## five-coordinate site of α-AlF3(01-12), reaction Al(Me2amd)* + 2 F* → Al vacancy + AlF2(Me2amd)(g) (Me2amd = N,N'-dimethylacetamidinate) at a top Al atom (originally bonded to 5 F), lateral cell area of 1.92 nm²
ωB97M-V//r²SCAN+rVV10 results
remark: not checked against measurements
energy to desorb the etch product: 6.11 eV